| Formula | Symmetry | Method | Result |
|---|---|---|---|
| CaLaCu2 | P21/m | r²SCAN | nearest-neighbour Cu–Cu distance 2.53 angstrom; shortest La–Cu bond length 2.94 angstrom; shortest Ca–Cu bond length 3.05 angstrom |
| Sc3Ni8Bi | P3m1 | r²SCAN | nearest-neighbour Ni–Ni distance 2.37 angstrom; shortest Sc–Ni bond length 2.78 angstrom; shortest Ni–Bi bond length 2.85 angstrom |
| Fr2KBiF6 | Fm-3m | r²SCAN | shortest Bi–F bond length 2.26 angstrom; shortest K–F bond length 2.56 angstrom; shortest Fr–F bond length 3.42 angstrom |
| Zn7V3O12(SO4)(OH)3 | P63mc | r²SCAN | shortest H–O bond length 0.97 angstrom; shortest S–O bond length 1.45 angstrom; shortest V–O bond length 1.71 angstrom; shortest Zn–O bond length 2.01 angstrom |
| NbGa2 | I41/amd | r²SCAN | nearest-neighbour Ga–Ga distance 2.60 angstrom; shortest Nb–Ga bond length 2.68 angstrom |
| Ba6Au2AsI3 | C2/m | r2SCAN+rVV10 | shortest Ba–Au bond length 3.18 angstrom; shortest Ba–As bond length 3.20 angstrom; shortest Ba–I bond length 3.64 angstrom |
| KFeTeO6 | P312 | r2SCAN+U | shortest Fe–O bond length 1.87 angstrom; shortest Te–O bond length 1.93 angstrom; shortest K–O bond length 2.74 angstrom |
| Mo15Se19 | P63/m | r²SCAN | shortest Mo–Se bond length 2.53 angstrom |